Simulation summary

[LC-ωPBE-D3(BJ)/SMD//B3LYP-D4] the aqueous oxidation of the Ge-Si bond of Ge(SiH3)2(OH)-SiH3 (a cluster model of SiGe) by peracetic acid, 3 further explicit waters, etchant at 1 mol/L, multistep oxidation (remark: this method missed its lab check; the vibrations don't confirm a saddle; ωB97M-V's barriers for Ge and SiGe are far above those from measured etch rates): Gibbs energy barrier at 25 °C (largest rise from the reactants or any minimum reached first) = 88.9 kJ/mol, log10 of the Eyring rate per bond in s⁻¹ (25 °C, 1 mol/L of etchant) = -2.8
[LC-ωPBE-D3(BJ)/SMD//B3LYP-D4] Si-O bond breaking by HF in the water-solvated Si(OSiH₃)(CH₃)₂-OSiH₃ cluster model of a low-permittivity organosilicate, associative pathway, 3 additional explicit waters, etchant concentration 1 mol/L (remark: this method missed its lab check): Gibbs energy barrier at 25 °C (largest rise from the reactants or any minimum reached first) = 90.5 kJ/mol, log10 of the Eyring rate per bond in s⁻¹ (25 °C, 1 mol/L of etchant) = -3.1
[ωB97M-V/SMD//B3LYP-D4] aqueous-phase Ge–H bond cleavage by H2O in a Ge(GeH₃)₂(OH)–H cluster representing germanium, microsolvated by 3 additional waters, in pure water, direct adduct-free channel (remark: this method missed its lab check; ωB97M-V's barriers for Ge and SiGe are far above those from measured etch rates): Gibbs energy barrier at 25 °C (largest rise from the reactants or any minimum reached first) = 160.9 kJ/mol, log10 of the Eyring rate per bond in s⁻¹ (25 °C, in pure water) = -15.4
[r²SCAN-D4/SMD//B3LYP-D4] the aqueous oxidation of the Ge-H bond of GeH(SiH3)(OH)-H (a cluster model of SiGe) by peracetic acid, 3 further explicit waters, etchant at 1 mol/L, one-step oxidation (remark: this method missed its lab check; B3LYP-D4 and ωB97M-V disagree, so the saddle may be misplaced; ωB97M-V's barriers for Ge and SiGe are far above those from measured etch rates): Gibbs energy barrier at 25 °C (largest rise from the reactants or any minimum reached first) = 57.2 kJ/mol, log10 of the Eyring rate per bond in s⁻¹ (25 °C, 1 mol/L of etchant) = 2.8
[ωB97M-V/C-PCM//B3LYP-D4] reaction of SiF₃-OPO(OH)₂ (phosphosilicate glass model cluster) with OH⁻ in water to break the Si–O bond, associative pathway, 3 additional explicit waters, etchant concentration 1 mol/L (remark: this method missed its lab check): Gibbs energy barrier at 25 °C (largest rise from the reactants or any minimum reached first) = 28.1 kJ/mol, log10 of the Eyring rate per bond in s⁻¹ (25 °C, 1 mol/L of etchant) = 7.9
[LC-ωPBE-D3(BJ)/SMD//B3LYP-D4] F⁻-induced Si-O bond rupture with NH₄⁺ present in the Si(OSiH₃)₃-OH cluster model of SiO₂ in aqueous media, 3 extra explicit H2O, [preassociated etchant] = 1 M, associative mechanism (remark: this method missed its lab check): Gibbs energy barrier at 25 °C (largest rise from the reactants or any minimum reached first) = 75.3 kJ/mol, log10 of the Eyring rate per bond in s⁻¹ (25 °C, 1 mol/L of preassociated etchant) = -0.4
[ωB97M-V/C-PCM//B3LYP-D4] the aqueous cleavage of the Si-O bond of Si(OH)3-OHf(OH)3 (a cluster model of a silicate of Hf) by HF, 3 further explicit waters, etchant at 1 mol/L, an alternative to the lowest path found, associative path (remark: this method missed its lab check; the metal has fewer neighbors than in many solids, so may react far more easily than its film; the metal may hold too few waters; forms with a further bridge, which can be much lower, were left out): Gibbs energy barrier at 25 °C (largest rise from the reactants or any minimum reached first) = 68.0 kJ/mol
[PBE0-D3(BJ)/SMD//B3LYP-D4] hydrolytic Si-O cleavage of SiF₃-OB(OH)₂ (a cluster representing borosilicate glass) by aqueous acid (H₃O⁺), explicit solvation by 3 further H2O, 1 mol dm⁻³ etchant, associative mechanism as an alternative to the lowest route found (remark: this method missed its lab check; rough, as a constrained structure stands in for a saddle; probably too high, as the hydronium must stay beside the bond): Gibbs energy barrier at 25 °C (largest rise from the reactants or any minimum reached first) = 78.7 kJ/mol
[PBE0-D3(BJ)/SMD//B3LYP-D4] the aqueous cleavage of the Ge-Si bond of Ge(SiH3)(OH)2-SiH3 (a cluster model of SiGe) by NH3, 3 further explicit waters, etchant at 1 mol/L, direct path with no adduct (remark: this method missed its lab check; ωB97M-V's barriers for Ge and SiGe are far above those from measured etch rates): Gibbs energy barrier at 25 °C (largest rise from the reactants or any minimum reached first) = 136.2 kJ/mol, log10 of the Eyring rate per bond in s⁻¹ (25 °C, 1 mol/L of etchant) = -11.1
[r²SCAN-D4/SMD//B3LYP-D4] the aqueous cleavage of the Si-Cl bond of SiH3-Cl by OH⁻, 3 further explicit waters, etchant at 1 mol/L, direct path with no adduct (remark: this method missed its lab check; rough, as its top isn't a saddle): Gibbs energy barrier at 25 °C (largest rise from the reactants or any minimum reached first) = 32.2 kJ/mol, log10 of the Eyring rate per bond in s⁻¹ (25 °C, 1 mol/L of etchant) = 7.2
[LC-ωPBE-D3(BJ)/SMD//B3LYP-D4] Si-Si oxidation step for Si in HCl/H₂O₂/H2O solution (cluster model: Si(SiH₃)(OH)₂-SiH₃), multi-step oxidation pathway, 3 extra explicit waters, 1 mol L⁻¹ pre-associated etchant (remark: this method missed its lab check): Gibbs energy barrier at 25 °C (largest rise from the reactants or any minimum reached first) = 106.7 kJ/mol, log10 of the Eyring rate per bond in s⁻¹ (25 °C, 1 mol/L of preassociated etchant) = -5.9
[LC-ωPBE-D3(BJ)/SMD//B3LYP-D4] hydrolysis of the Ga–O bond in the Ga₂O₃ cluster model GaF₂(H₂O)-OGa(OH)₂(H₂O) by H2O in aqueous solution, microsolvated by 3 additional waters, hydrolysis in pure water (remark: this method missed its lab check; the metal has fewer neighbors than in many solids, so may react far more easily than its film; the metal may hold too few waters; ωB97M-V's barriers on metals are below measured ones; forms with a further bridge, which can be much lower, were left out): Gibbs energy barrier at 25 °C (largest rise from the reactants or any minimum reached first) = 36.8 kJ/mol, log10 of the Eyring rate per bond in s⁻¹ (25 °C, in pure water) = 6.4
[LC-ωPBE-D3(BJ)/SMD//B3LYP-D4] acid hydrolysis of the Si–N bond in the SiBN cluster model Si(OH)₃-NHBH₂ by aqueous H₃O⁺, associative pathway, 3 additional explicit waters, etchant concentration 1 mol/L (remark: this method missed its lab check; probably too high, as the hydronium must stay beside the bond; ωB97M-V's Si-N barriers are far below those from measured etch rates): Gibbs energy barrier at 25 °C (largest rise from the reactants or any minimum reached first) = 95.4 kJ/mol, log10 of the Eyring rate per bond in s⁻¹ (25 °C, 1 mol/L of etchant) = -3.9
[ωB97M-V/C-PCM//B3LYP-D4] aqueous GeF₃-OSiH₃ + HF reaction (Ge–O cleavage, SiGe oxide cluster model), associative pathway, 3 additional explicit waters, etchant concentration 1 mol/L (remark: this method missed its lab check): Gibbs energy barrier at 25 °C (largest rise from the reactants or any minimum reached first) = 47.2 kJ/mol, log10 of the Eyring rate per bond in s⁻¹ (25 °C, 1 mol/L of etchant) = 4.5
[r²SCAN-D4/SMD//B3LYP-D4] the aqueous cleavage of the Si-C bond of Si(OH)3-C≡CH (a cluster model of a low-k film, as made or after a plasma) by water, 3 further explicit waters, in pure water, an alternative to the lowest path found, associative path (remark: this method missed its lab check): Gibbs energy barrier at 25 °C (largest rise from the reactants or any minimum reached first) = 99.8 kJ/mol
[LC-ωPBE-D3(BJ)/SMD//B3LYP-D4] wet-etch step in which aqueous HF and H₃O⁺ together break the Si-N bond of SiH₂(NH₂)-NHSiH₃ (a cluster representing high-hydrogen-content nitride or polysilazane), microsolvated by 3 additional H2O, c(preassociated etchant) = 1 mol/L, competing associative path, not the lowest path found (remark: this method missed its lab check; rough, as a constrained structure stands in for a saddle; ωB97M-V's Si-N barriers are far below those from measured etch rates): Gibbs energy barrier at 25 °C (largest rise from the reactants or any minimum reached first) = 22.4 kJ/mol
[r²SCAN-D4/SMD//B3LYP-D4] aqueous cleavage of the Hf-O bond of Hf(OH)3-OZr(OH)3 (a cluster model of doped or mixed HfO2) by HF2⁻, alternative path (not the lowest found) with the incoming ligand adding to the metal first, 3 extra explicit waters, 1 M etchant (remark: this method missed its lab check; the metal has fewer neighbors than in many solids, so may react far more easily than its film; the metal may hold too few waters; ωB97M-V's barriers on metals are below measured ones; forms with a further bridge, which can be much lower, were left out): Gibbs energy barrier at 25 °C (largest rise from the reactants or any minimum reached first) = 60.9 kJ/mol
[LC-ωPBE-D3(BJ)/SMD//B3LYP-D4] aqueous Si–N bond cleavage in Si(NHSiH₃)₂(OH)-NHSiH₃ (Si3N4 cluster model) by H2O with the assistance of H₂SO₄, 3 extra explicit H2O, [preassociated etchant] = 1 M, associative mechanism (remark: this method missed its lab check; ωB97M-V's Si-N barriers are far below those from measured etch rates): Gibbs energy barrier at 25 °C (largest rise from the reactants or any minimum reached first) = 31.5 kJ/mol, log10 of the Eyring rate per bond in s⁻¹ (25 °C, 1 mol/L of preassociated etchant) = 7.3
[ωB97M-V/C-PCM//B3LYP-D4] combined attack of HF and H₃O⁺ on a Si(OH)₃-OSi(OH)₃ cluster representing SiO₂ with Si–O bond rupture in aqueous medium, 3 extra explicit H2O, [preassociated etchant] = 1 M, associative mechanism (remark: this method missed its lab check): Gibbs energy barrier at 25 °C (largest rise from the reactants or any minimum reached first) = 54.9 kJ/mol, log10 of the Eyring rate per bond in s⁻¹ (25 °C, 1 mol/L of preassociated etchant) = 3.2
[PBE0-D3(BJ)/SMD//B3LYP-D4] Ge-Ge bond-breaking attack of HF₂⁻(aq) on the Ge(OH)₃-GeH₃ cluster model of germanium, explicit solvation by 3 further H2O, 1 mol dm⁻³ etchant, associative mechanism as an alternative to the lowest route found (remark: this method missed its lab check; ωB97M-V's barriers for Ge and SiGe are far above those from measured etch rates): Gibbs energy barrier at 25 °C (largest rise from the reactants or any minimum reached first) = 138.9 kJ/mol
[ωB97M-V/C-PCM//B3LYP-D4] the aqueous cleavage of the Si-N bond of Si(OH)3-NH2 (a cluster model of silicon nitride) by F⁻, 1 further explicit water, etchant at 1 mol/L, associative path (remark: this method missed its lab check; with so few waters the separated reactants lie too high, so the etchant seems too reactive; ωB97M-V's Si-N barriers are far below those from measured etch rates): Gibbs energy barrier at 25 °C (largest rise from the reactants or any minimum reached first) = 31.6 kJ/mol, log10 of the Eyring rate per bond in s⁻¹ (25 °C, 1 mol/L of etchant) = 7.3
[PBE0-D3(BJ)/SMD//B3LYP-D4] aqueous cleavage of the Si-O bond of Si(C2H5)(OH)2-OSiH3 (a cluster model of a low-k film or a silane's monolayer) by H3PO4, explicit solvation by 3 further H2O, 1 mol dm⁻³ etchant, associative mechanism as an alternative to the lowest route found (remark: this method missed its lab check): Gibbs energy barrier at 25 °C (largest rise from the reactants or any minimum reached first) = 79.3 kJ/mol
[ωB97M-V/C-PCM//B3LYP-D4] breaking of the Si-C bond by H2O attack on SiF₃-CH₃ (a molecular model of low-k organosilicate) in aqueous media, no further explicit waters, etchant at 1 mol/L, direct path with no adduct (remark: this method missed its lab check): Gibbs energy barrier at 25 °C (largest rise from the reactants or any minimum reached first) = 195.4 kJ/mol, log10 of the Eyring rate per bond in s⁻¹ (25 °C, in pure water) = -21.4
[PBE0-D3(BJ)/SMD//B3LYP-D4] the aqueous cleavage of the Ge-Ge bond of Ge(GeH3)(OH)2-GeH3 (a cluster model of germanium) by water (helped by H3PO4), 3 further explicit waters, etchant at 1 mol/L, an alternative to the lowest path found, direct path with no adduct (remark: this method missed its lab check; ωB97M-V's barriers for Ge and SiGe are far above those from measured etch rates): Gibbs energy barrier at 25 °C (largest rise from the reactants or any minimum reached first) = 135.0 kJ/mol